Computed values

Task: estimate the r2SCAN+rVV10 result for a surface O atom (bonded to H and Si, and to Hf of the adsorbate; 0.6 Å below the adsorbate-free surface's top heavy atom) beside intact adsorbed Hf(OEt)4 on amorphous SiO2 with 4.1 OH groups/nm² (surface coverage 0.34 nm⁻²) (remark: one small patch, and a learned potential made the glass; the surface is metastable, as it has a lower form; at best metastable, as a reacted form is lower).
Answer: r(O-H) 0.97 Å, r(O-Si) 1.65 Å and O(surface)-Hf(adsorbate) bond distance 2.37 Å

Task: estimate the ωB97M-V/SMD//B3LYP-D4 result for Ti(OH)3-NHTi(OH)3 + HO2⁻ in water, Ti-N cleavage with the O-O bond of HO2⁻ preserved (cluster model of the oxidized surface of a nitride of Ti) (3 added explicit waters, c(etchant) = 1 mol/L, via initial addition of the new group to the metal) (remark: this method missed its lab check; includes the metal's uptake of water; the metal may hold too few waters; forms with a further bridge, which can be much lower, were left out).
Answer: relative electronic energy of the third intermediate, uncleaved bond and a newly bound group other than H2O on the metal, referenced to the infinitely separated reactants -196.1 kJ/mol, relative electronic energy of TS4 (Ti–N bond breaking, separated reactants set to zero) -155.2 kJ/mol and E_elec(PC) rel. to isolated reactants -236.6 kJ/mol

Task: estimate the harmonic transition-state theory on RPBE//rev-vdW-DF2 result for the reaction AlH(CH3)2* → AlH(CH3)* + CH3* on Al-terminated RuAl(100) precovered with 1.9 PF3 per nm² (1.07 nm² cell) (remark: it may split as it lands).
Answer: log10(kf/s⁻¹) at 200 °C 5.1, log10(kf/s⁻¹) at 300 °C 6.6 and log10(kf/s⁻¹) at 400 °C 7.6

Task: estimate the ωB97M-V/SMD//B3LYP-D4 result for the aqueous cleavage of the Si-Si bond of SiF3-SiH2PH2 (a cluster model of phosphorus-doped silicon) by F⁻ (1 M etchant, 3 more waters treated explicitly, associative channel) (remark: this method missed its lab check; no saddle was found, so a constrained structure stands in for it).
Answer: activation free energy from the separated reactants to the first transition state (Si–F bond formation) at 25 °C 26.9 kJ/mol